{"formula": "CoOsF6", "sg": "No. 148", "case": "(11-20) facet, 10.4 Å slab", "xc": "HISS", "net magnetization [μB per atom]": 0.6}